Al2InN3 (space group Cmc2_1) by HSE06 => calculated smallest direct band-gap energy Eg,dir 3.54 eV
AlGa2AsSe3 (space group P1) by HSEsol => calculated smallest direct band-gap energy Eg,dir 2.02 eV, ρ_calc 4.84 g/cm³, formation energy ΔEcp relative to the most competing phases 59 meV atom⁻¹
cubic Tl2O3 by HSE06 => calculated smallest direct band-gap energy Eg,dir 0.26 eV; vs measured: optical gap 1.6 eV
BaO3 (space group P-42_1m) by HSE06 => calculated smallest direct band-gap energy Eg,dir 4.32 eV, calculated electronic band gap Eg with SOC included 4.24 eV
CuBi5S8 (space group C2) by HSE06 => calculated smallest direct band-gap energy Eg,dir 0.79 eV
ilmenite-type LiAsO3 by HSE06+D3 => calculated smallest direct band-gap energy Eg,dir 6.48 eV, calculated electronic band gap Eg with SOC included 6.26 eV, ρ_calc 4.74 g/cm³, formation energy ΔEcp relative to the most competing phases -59 meV atom⁻¹; vs measured: LiAsO3 (C2/c): density 3.66 g/cm³ (single crystal, pycnometry)
MgP4 (space group P2_1/c) by HSEsol => calculated smallest direct band-gap energy Eg,dir 1.20 eV, ρ_calc 2.56 g/cm³, formation energy ΔEcp relative to the most competing phases -106 meV atom⁻¹; vs measured: density 2.56 g/cm³ (CdP4 type, powder, directly measured density)
AgCd2GaTe4 (space group I-42m) by HSE06+D3 => calculated smallest direct band-gap energy Eg,dir 1.53 eV, ρ_calc 6.05 g/cm³, formation energy ΔEcp relative to the most competing phases 7 meV atom⁻¹